r²SCAN gives ScTi2GaN (P4/mmm, no. 123) a bare Drude plasma energy of 3.02 eV, a minimum unscreened plasma energy over polarizations of 2.89 eV, a first (lowest) plasmon energy of 15.30 eV, a solar absorptance of an opaque sample of 50 %, a daylight transmittance of a 10 nm film of 19 % and a width of the hyperbolic region of 0.00 eV. r²SCAN gives Yb2Pb (P63/mmc, no. 194) an average partial charge on ytterbium by Bader partitioning of 1.08 e and an average partial charge on lead by Bader partitioning of -2.17 e. r²SCAN gives NaSrRuO4 (I4mm, no. 107) a net spin moment of 0.0 μB/atom. r2SCAN+U gives CuZn2WO6 (P1) an EFG tensor eigenvalue V_zz for Cu of -14.2 ×10²¹ V/m², an asymmetry parameter of the electric field gradient at Cu of 0.07, an absolute value of the nuclear quadrupole coupling constant of copper of 75.6 MHz, a highest ν_NQR(Cu) of 37.8 MHz, an EFG tensor eigenvalue V_zz for W of -25.5 ×10²¹ V/m² and an asymmetry parameter of the electric field gradient at W of 0.30. r2SCAN+U predicts that orthorhombic perovskite NaCoF3 has an average partial charge on sodium by Bader partitioning of 0.91 e, an average partial charge on cobalt by Bader partitioning of 1.54 e and an average partial charge on fluorine by Bader partitioning of -0.82 e. r2SCAN+rVV10 predicts that LaZrSb3 (Pbcm) has an average partial charge on lanthanum by Bader partitioning of 1.52 e, an average partial charge on zirconium by Bader partitioning of 1.33 e and an average partial charge on antimony by Bader partitioning of -0.95 e. r2SCAN+rVV10 predicts that C10H9AgF3N3O3S (P-1, no. 2) has an elastic stiffness C44 of 5.4 GPa, an elastic stiffness C55 of 7.8 GPa, an elastic stiffness C66 of 6.1 GPa, an elastic stiffness C14 of 2.1 GPa, an elastic stiffness C15 of -3.2 GPa and an elastic stiffness C16 of 2.4 GPa. r²SCAN predicts that La3Mg7Ag2 (R-3m, no. 166) has a minimum Mg–Ag interatomic distance of 2.84 Å, a nearest-neighbour Mg–Mg distance of 3.03 Å, a minimum La–Ag interatomic distance of 3.51 Å and a minimum La–Mg interatomic distance of 3.56 Å. r2SCAN+rVV10 predicts that SmYGeBr2 (P3m1, no. 156) (remark: 4f levels left out) has an E_above_hull of 2 meV per atom and a density ρ of 5.31 g cm⁻³. r2SCAN+rVV10 gives Na2CuAuBr6 (P1, no. 1) a number of 3d electrons per copper atom in filled states of 9.6, an occupied Cu 3d band centre relative to the VBM of -1.59 eV, a number of 5d electrons per gold atom in filled states of 9.3, an occupied Au 5d band centre relative to the VBM of -4.22 eV, a number of 4p electrons per bromine atom in filled states of 5.5 and an occupied Br 4p band centre relative to the VBM of -2.66 eV. r²SCAN gives MgMnRh2 (Fm-3m) (remark: metallic, and in good metals electrons carry most of the heat) a Pugh's ratio B/G of 1.93, a longitudinal elastic wave velocity (v_l) of 5.56 km s⁻¹, a shear sound velocity of 3.08 km s⁻¹, a mean sound velocity v_m of 3.43 km s⁻¹, a Debye temperature of 422 K and a κ_ph,min of 1.1 W/m-K. r2SCAN+U predicts that Cs4Fe2O5 (C2/c, no. 15) has a cell volume per atom of 23 Å³ per atom.